First-principles data

Formula & Theory & Remark & Result \\
\hline
the gas-phase reaction Al(CH3CH(CH2)CH3)2Br → Al(CH3CH(CH2)CH3)2 + Br & ωB97M(2)//PBE0-D3(BJ) & not checked against measurements & reaction enthalpy ΔrH at T = 298 K 449.8 kJ/mol \\
ligand redistribution Ga(CH₃)₃(g) + SiH(CH₃)₃(g) → GaH(CH₃)₂(g) + Si(CH₃)₄(g) & CCSD(T)//ωB97X-D3(BJ) & not checked against measurements & enthalpy change of the reaction at 298 K -9.6 kJ/mol \\